Calculated properties

crystal, space group, method, computed lowest direct bandgap [eV]
rhombohedral K5AgAs2, "R-3m, rhombohedral", PBEsol, 0.869